| Formula | Case | Method | Remark | Result |
|---|---|---|---|---|
| exchange reaction SnH₂Cl₂(g) + BH₃(g) → SnH₃Cl(g) + BH₂Cl(g) | - | PW6B95-D3(BJ)//ωB97X-D3(BJ) | not checked against measurements | ΔH_r(T = 298 K) -16.8 kJ/mol |
| exchange reaction AlF₃(g) + SnCl₄(g) → AlClF₂(g) + SnCl₃F(g) | - | ωB97M-V//ωB97X-D3(BJ) | not checked against measurements | ΔH_r(T = 298 K) 52.9 kJ/mol; ΔG of reaction at 100 °C and 1 bar 44.1 kJ/mol; ΔG of reaction at 200 °C and 1 bar 41.5 kJ/mol; ΔG of reaction at 300 °C and 1 bar 39.0 kJ/mol; ΔG of reaction at 400 °C and 1 bar 36.3 kJ/mol |
| gas-phase reaction IrCl3 → IrCl2 + Cl | - | r²SCAN-D4//PBE0-D3(BJ) | not checked against measurements; spin-orbit coupling is treated only roughly | ΔH_r(T = 298 K) 264.8 kJ/mol |
| Ir(hfac)(CO)₂(g) + N₂H₄(g) → Ir(NH₂NH)(CO)₂(g) + Hhfac(g) | Hhfac: hexafluoroacetylacetone (enol), hfac: hexafluoroacetylacetonate | PW6B95-D3(BJ)//ωB97X-D3(BJ) | the same calculation in ωB97M-V missed its lab check on transition metals' reaction enthalpies | ΔH_r(T = 298 K) 77.0 kJ/mol |
| gas-phase ligand exchange Ti(CH₃CH(CH₃)O)4 + Al(CH₃)₃ → Ti(CH₃CH(CH₃)O)3(CH₃) + Al(CH₃CH(CH₃)O)(CH₃)₂ | - | PW6B95-D3(BJ)//ωB97X-D3(BJ) | not checked against measurements | ΔH_r(T = 298 K) 13.2 kJ/mol |
| gas-phase protolysis InCp + HBr → InBr + CpH | - | r²SCAN-D4//ωB97X-D3(BJ) | - | ΔH_r(T = 298 K) -39.1 kJ/mol |
| protonolysis reaction Ti(CH₃O)₃Cl(g) + CH₃OH(g) → Ti(CH₃O)₄(g) + HCl(g) | - | ωB97M-V//ωB97X-D3(BJ) | this method missed its lab check on transition metals' reaction enthalpies | ΔH_r(T = 298 K) 31.7 kJ/mol; ΔG of reaction at 100 °C and 1 bar 36.4 kJ/mol; ΔG of reaction at 200 °C and 1 bar 38.3 kJ/mol; ΔG of reaction at 300 °C and 1 bar 40.2 kJ/mol; ΔG of reaction at 400 °C and 1 bar 42.2 kJ/mol |
| protonolysis reaction Hf(CH₃O)₄(g) + CH₃SH(g) → Hf(CH₃O)₃(CH₃S)(g) + CH₃OH(g) | - | CCSD(T)//ωB97X-D3(BJ) | the same calculation in ωB97M-V missed its lab check on transition metals' reaction enthalpies | ΔH_r(T = 298 K) 46.0 kJ/mol |
| oxidative addition CuI(g) + CH₄(g) → CuH(CH₃)I(g) | - | ωB97M-V//ωB97X-D3(BJ) | this method missed its lab check on transition metals' reaction enthalpies; a species has a lower, rearranged form; a species is a high-lying triplet, not what would really form | ΔH_r(T = 298 K) 272.5 kJ/mol; ΔG of reaction at 100 °C and 1 bar 302.7 kJ/mol; ΔG of reaction at 200 °C and 1 bar 310.9 kJ/mol; ΔG of reaction at 300 °C and 1 bar 318.8 kJ/mol; ΔG of reaction at 400 °C and 1 bar 326.4 kJ/mol |
| the gas-phase oxidative addition RhCp(CO) + H2S → RhHCp(SH)(CO) | - | ωB97M-V//ωB97X-D3(BJ) | this method missed its lab check on transition metals' reaction enthalpies | ΔH_r(T = 298 K) -146.4 kJ/mol; ΔG of reaction at 100 °C and 1 bar -87.6 kJ/mol; ΔG of reaction at 200 °C and 1 bar -71.6 kJ/mol; ΔG of reaction at 300 °C and 1 bar -55.8 kJ/mol; ΔG of reaction at 400 °C and 1 bar -40.1 kJ/mol |
| the gas-phase protolysis RuOF4 + H2O2 → RuO(OOH)F3 + HF | - | PBE0-D3(BJ)//ωB97X-D3(BJ) | the same calculation in ωB97M-V missed its lab check on transition metals' reaction enthalpies | ΔH_r(T = 298 K) -68.1 kJ/mol |
| protonolysis reaction SiHCl₂CH₃(g) + HCl(g) → SiHCl₃(g) + CH₄(g) | - | r²SCAN-D4//ωB97X-D3(BJ) | - | ΔH_r(T = 298 K) -83.8 kJ/mol |